We ran PBEsol+DMFT at 600 K on orthorhombic Sr3VHO4 (Pmmm) (double counting: following, kelvin: 600) and found that its magnetic-ion share of the DMFT DOS at the gap edge where that share is smaller (0 if gapless or if a wide band sets the gap) is 0.0 %. We ran PBEsol+DMFT at 600 K with a fixed double counting on tetragonal MgNi8 (I4/mmm) (double counting: fixed, kelvin: 600) and found that its magnetic-ion share of the DMFT DOS at the gap edge where that share is smaller (0 if gapless or if a wide band sets the gap) is 0.0 %. When tetragonal nickel(II) chromite (double counting: following, kelvin: 600) is calculated with PBEsol+DMFT at 600 K, the magnetic-ion share of the DMFT DOS at the gap edge where that share is smaller (0 if gapless or if a wide band sets the gap) is 59 % and the average long-lived magnetic moment of the Cr atoms from DMFT is 2.9 μB. We ran PBEsol+DMFT at 600 K with a fixed double counting on spinel Ni3O4 (double counting: fixed, kelvin: 600) and found that its magnetic-ion share of the DMFT DOS at the gap edge where that share is smaller (0 if gapless or if a wide band sets the gap) is 0.0 %.